Computed values

Task: estimate the N12-SX result for the (100) surface of BeAg2SnSe4 (I-4) (14.7 Å film).
Answer: theoretical band gap 0.00 eV

Q: What does HSEsol+SOC give for a (001) slab of barite-type ClO$_4$Tl (t$_{film}$ = 3.7 Å)?
A: The theoretical smallest direct gap is 5.557 eV.

Task: estimate the PBEsol result for the (010) surface of CdZn2Te3 (Imm2) (19.7 Å film).
Answer: electron affinity 3.88 eV

Task: estimate the r2SCAN result for a (110) slab of Ir$_5$Mo$_4$V (No. 123) (t$_{film}$ = 5.8 Å).
Answer: work function 4.72 eV

Q: What does HSE06 give for the (110) surface of HfIrCoIn (F-43m) (9.0 Å film)?
A: The net moment is 0.28 μB per atom.

Task: estimate the HSE06 result for a neutral Ti vacancy (site 2 of 2) in Ti6NbMoC4 (R3m) (24-atom cell).
Answer: density of states within about 0.4 eV of the Fermi level 0.450 states/eV per atom

Task: estimate the PBEsol result for molybdenum(VI) oxide (No. 129).
Answer: elastic constant C44 45.75 GPa, Poisson's ratio (Hill average) 0.238, longitudinal speed of sound in a polycrystal 7.231 km/s, transverse speed of sound in a polycrystal 4.240 km/s and elastic Debye temperature 580.6 K
When MoO3 (Pnma) is measured, the Debye temperature is 340 K (calorimetric, specific heat).

Task: estimate the PBEsol result for Li3Ba2NbN4 (C2/c).
Answer: hole mass (harmonic mean over directions) 1.860 m_e

Q: What does HSEsol give for Ag$_5$Ba$_6$Pd (No. 12)?
A: The density of states within about 0.4 eV of the Fermi level is 0.718 states/eV per atom.

Task: estimate the PBEsol result for Hf incorporated on the Ta sublattice (Hf$_{\mathrm{Ta}}$) (site 2 of 4) in CN$_2$NbTa$_2$ (No. 8) (1 out of 12).
Answer: density of states within about 0.4 eV of the Fermi level 0.425 states/eV per atom

Task: estimate the r2SCAN result for N substituting for S (4-fold site) in Ag2V3S6Te (P-62m) (5.56% N) (remark: doubtful: the result may have an error that comes from the set-up or the analysis).
Answer: mean distance from the doped site to its 4 nearest neighbours 2.049 Å

Q: What does LDA give for In$_2$SnTe (No. 122) (remark: doubtful: the k-points may have missed a band edge, or a crossing of bands)?
A: The theoretical gap between filled and empty levels is 0.022 eV.

Q: What does PBEsol give for Pb incorporated on the Cu sublattice (Pb$_{\mathrm{Cu}}$) in Ba$_3$Cu$_2$Fe$_2$O$_5$Se$_2$ (No. 69) (1 out of 4) (remark: not the ground state; doubtful: it relaxed to a cell whose proportions differ from the given one's by over 8%)?
A: The substitution energy is 1.66 eV.

Task: estimate the r2SCAN result for the (010) surface of Sc6PtSe5 (C2/m) (11.5 Å film).
Answer: surface energy 0.86 J/m²

Q: What does HSEsol+SOC give for a (10-10) slab of InScZr (No. 194) (t$_{film}$ = 17.3 Å)?
A: The work function is 3.66 eV.

Q: What does LDA give for the (11-20) surface of In3Ga2As2Sb3 (R3m) (8.8 Å film)?
A: The ionization potential is 4.82 eV.

Task: estimate the GAM result for the (11-20) surface of BeHfSi (P63/mmc) (9.2 Å film).
Answer: surface energy 2.98 J/m²

Q: What does r2SCAN give for C$_3$NP$_2$RhSr$_3$ (No. 6)?
A: The mean distance from Rh to its 3 nearest neighbours is 1.883 Å.

Task: estimate the PBEsol result for an atomically thin sheet of Hf$_3$SeTe$_7$Zr.
Answer: theoretical gap between filled and empty levels 0.000 eV

Task: estimate the PBEsol result for the (110) surface of La3Cu (P4/mmm) (10.3 Å film).
Answer: work function 2.88 eV

Q: What does r2SCAN give for a neutral Mn-on-Mg antisite (Mn$_{\mathrm{Mg}}$) in F$_6$Li$_2$MgMn (No. 146) (40-atom host supercell)?
A: The net spin moment of the cell is 25 μB and the largest spin moment on one atom is 4.393 μB.

Q: What does PBEsol give for a neutral Zn-on-Ti antisite (Zn$_{\mathrm{Ti}}$) in zinc hexafluorotitanate (No. 225) (32-atom supercell, elemental reference states) (remark: doubtful: a reported test of magnetic order or of stability may not show what is said of it)?
A: The defect formation energy is 11.21 eV.

Q: What does v2-sregTM give for a (0001) slab of In$_3$Ir$_2$ (≈11-Å-thick layer)?
A: The work function is 4.44 eV.

Task: estimate the SevenNet-0 (machine-learned potential) result for a (001) slab of Cr$_5$MnTa$_6$ (No. 71) (t$_{film}$ = 19.4 Å).
Answer: surface energy 3.02 J/m²